beta-Ga2O3 [C2/m], Os on Ga's site, charge +2, spin 3/2, on the Ga site with 6 O at a mean 2.00 Å, about Cs symmetry, nucleus: Os with 6 O at 1.92 to 2.00 Å, part of the defect and with the most spin by r²SCAN on HSE06 geometries (remark: transition-metal guests' couplings missed their lab check; the orbital term is left out, and may be large; the isotropic part lacks core polarization; in a test radical the isotropic part was over 25% off the all-electron value) → ¹⁸⁹Os anisotropic hyperfine parameter b (A_∥ = a + 2b) 1.46 MHz